{"compound": "Rb3Ca2SbO6", "space_group": "#12", "method": "the study of doping limits (r²SCAN, against HSE06's band edges)", "p-type doping limit above the valence-band top [eV]": 0.65, "n-type doping limit below the conduction-band bottom [eV]": 1.35}
{"compound": "thallium(I) orthovanadate", "space_group": "#173", "method": "the study of doping limits (r²SCAN+rVV10, against HSE06's band edges)", "p-type doping limit above the valence-band top [eV]": 0.43, "n-type doping limit below the conduction-band bottom [eV]": 0.32}
{"compound": "Mg6GeO8", "space_group": "#225", "method": "the study of doping limits (r²SCAN, against HSE06's band edges)", "p-type doping limit above the valence-band top [eV]": 2.12, "n-type doping limit below the conduction-band bottom [eV]": 1.33}
{"compound": "ZnBeSe2", "space_group": "Pmc21", "method": "the study of doping limits (r²SCAN, against HSE06's band edges)", "p-type doping limit above the valence-band top [eV]": -0.79, "n-type doping limit below the conduction-band bottom [eV]": 0.95}
{"compound": "cesium dititanate", "space_group": "#12", "method": "the study of doping limits (r²SCAN, against HSE06's band edges)", "p-type doping limit above the valence-band top [eV]": 1.21}
{"compound": "wurtzite boron phosphide", "method": "the study of doping limits (r²SCAN, against HSE06's band edges)", "p-type doping limit above the valence-band top [eV]": -1.19, "n-type doping limit below the conduction-band bottom [eV]": -0.83}
{"compound": "ordered In0.25Ga0.75Te", "space_group": "#6", "method": "the study of doping limits (r²SCAN+rVV10, against HSE06's band edges)", "p-type doping limit above the valence-band top [eV]": -0.39, "n-type doping limit below the conduction-band bottom [eV]": 0.12}
{"compound": "BiRuS", "space_group": "#61", "method": "the study of doping limits (r²SCAN, against HSE06's band edges)", "p-type doping limit above the valence-band top [eV]": -0.56, "n-type doping limit below the conduction-band bottom [eV]": -0.37}
{"compound": "needle-like strontium hafnium selenide", "method": "the study of doping limits (r²SCAN+rVV10, against HSE06's band edges)", "p-type doping limit above the valence-band top [eV]": 0.02, "n-type doping limit below the conduction-band bottom [eV]": -0.32}
{"compound": "ordered Hg0.25Cd0.75Te", "space_group": "#121", "method": "the study of doping limits (r²SCAN+rVV10, against HSE06's band edges)", "p-type doping limit above the valence-band top [eV]": -0.22, "n-type doping limit below the conduction-band bottom [eV]": -0.10}
{"compound": "TlPb3HfNb3O13", "space_group": "#146", "method": "the study of doping limits (r²SCAN, against HSE06's band edges)", "p-type doping limit above the valence-band top [eV]": 1.29}
{"compound": "Na4Bi3TaO12", "space_group": "#148", "method": "the study of doping limits (r²SCAN, against HSE06's band edges)", "p-type doping limit above the valence-band top [eV]": 1.90, "n-type doping limit below the conduction-band bottom [eV]": -0.89}
{"compound": "Cd3Al2Si3O12", "space_group": "Ia-3d", "method": "the study of doping limits (r²SCAN, against HSE06's band edges)", "p-type doping limit above the valence-band top [eV]": 0.88, "n-type doping limit below the conduction-band bottom [eV]": 0.84}
{"compound": "Ra2SnO4", "space_group": "#139", "method": "the study of doping limits (r²SCAN, against HSE06's band edges)", "p-type doping limit above the valence-band top [eV]": 0.82, "n-type doping limit below the conduction-band bottom [eV]": -0.26}
{"compound": "calcite-type cadmium carbonate", "method": "the study of doping limits (r²SCAN, against HSE06's band edges)", "p-type doping limit above the valence-band top [eV]": 0.39, "n-type doping limit below the conduction-band bottom [eV]": 0.51}
{"compound": "IrSiSe3", "space_group": "R-3", "method": "the study of doping limits (r²SCAN+rVV10, against HSE06's band edges)", "p-type doping limit above the valence-band top [eV]": 0.64, "n-type doping limit below the conduction-band bottom [eV]": 1.09}
{"compound": "MgAs2", "space_group": "#98", "method": "the study of doping limits (r²SCAN+rVV10, against HSE06's band edges)", "p-type doping limit above the valence-band top [eV]": 0.18, "n-type doping limit below the conduction-band bottom [eV]": -0.29}
{"compound": "Rb2SnP2", "space_group": "#72", "method": "the study of doping limits (r²SCAN, against HSE06's band edges)", "p-type doping limit above the valence-band top [eV]": 0.18, "n-type doping limit below the conduction-band bottom [eV]": -0.04}
{"compound": "Hg2Ta2O7 pyrochlore", "method": "the study of doping limits (r²SCAN, against HSE06's band edges)", "p-type doping limit above the valence-band top [eV]": 1.64, "n-type doping limit below the conduction-band bottom [eV]": -0.64}
{"compound": "ordered Sn0.1Ge0.9", "space_group": "#82", "method": "the study of doping limits (r²SCAN, against HSE06's band edges)", "p-type doping limit above the valence-band top [eV]": -1.55, "n-type doping limit below the conduction-band bottom [eV]": -0.60}
{"compound": "KSc3In2Se6", "space_group": "#12", "method": "the study of doping limits (r²SCAN+rVV10, against HSE06's band edges)", "p-type doping limit above the valence-band top [eV]": -0.67, "n-type doping limit below the conduction-band bottom [eV]": 1.06}
{"compound": "Li2HgSiSe4", "space_group": "#4", "method": "the study of doping limits (r²SCAN+rVV10, against HSE06's band edges)", "p-type doping limit above the valence-band top [eV]": 0.86, "n-type doping limit below the conduction-band bottom [eV]": 1.11, "lower doping limit [eV]": 0.86}
{"compound": "CuAuAl2O4", "space_group": "#166", "method": "the study of doping limits (r²SCAN, against HSE06's band edges)", "p-type doping limit above the valence-band top [eV]": -1.34, "n-type doping limit below the conduction-band bottom [eV]": 1.50}
{"compound": "potassium thioantimonite", "space_group": "#198", "method": "the study of doping limits (r²SCAN+rVV10, against HSE06's band edges)", "p-type doping limit above the valence-band top [eV]": 0.01, "n-type doping limit below the conduction-band bottom [eV]": 0.51}